InGaZnO4 (space group P2/m), Sn on Ga's site next to a vacancy of Zn, Ga and Zn ordered in rows, charge 0, spin 1/2, about C1 symmetry, nucleus: Zn with 4 O at 1.96 to 2.01 Å, 4.4 Å from the atom with the most spin by r2SCAN on HSE06 geometries (remark: this charge is never the stable one) -> quadrupole coupling eQVzz/h of ⁶⁷Zn 6.23 MHz, net spin on the atom (in its Voronoi cell) 0.006 electrons
wurtzite ZnO (space group P6₃mc), N(O)–N(O) pair, charge -1, spin 1/2, about Cs symmetry, nucleus: Zn with 1 N at 1.93 Å and 3 O at 2.00 to 2.02 Å, 1.93 Å from the atom with the most spin by r2SCAN on HSE06 geometries -> quadrupole coupling eQVzz/h of ⁶⁷Zn -18.5 MHz, net spin on the atom (in its Voronoi cell) 0.005 electrons
diamond cubic Si (space group Fd3̄m), Zn(Si)–As(Si) pair, charge 0, spin 1/2, about Cs symmetry, nucleus: Zn with 3 Si at 2.34 to 2.42 Å and 1 As at 2.45 Å, part of the defect, 2.41 Å from the atom with the most spin by r2SCAN on HSE06 geometries -> quadrupole coupling eQVzz/h of ⁶⁷Zn -24.0 MHz, net spin on the atom (in its Voronoi cell) 0.104 electrons